{"formula": "Ag₂CuS₄Sn", "sg": "I4̄", "case": "Bi_{Sn}, 1 of 4 replaced", "xc": "AM05", "density of states within about 0.4 eV of the Fermi level [states/eV per atom]": 0.556}
{"formula": "C₂N₅Nb₄V₃", "sg": "Imm2", "case": "Ta_{Nb} (site 3 of 4), dopant: Ta, 12.5%", "xc": "BEEF-vdW", "remark": "doubtful", "density of states within about 0.4 eV of the Fermi level [states/eV per atom]": 0.564, "spin polarisation near the Fermi level [%]": 9.62, "net spin moment of the cell [μB]": 2.56, "largest spin moment on one atom [μB]": 1.258}
{"formula": "Fe2CoNiGe8", "sg": "Immm", "xc": "HSE06", "density of states within about 0.4 eV of the Fermi level [states/eV per atom]": 0.210, "spin polarisation near the Fermi level [%]": -2.56, "largest spin moment on one atom [μB]": 1.758}
{"formula": "CuInSe₈Ti₄", "sg": "I4̄m2", "xc": "BLYP", "density of states within about 0.4 eV of the Fermi level [states/eV per atom]": 0.593, "spin polarisation near the Fermi level [%]": 56.99, "largest spin moment on one atom [μB]": 0.792}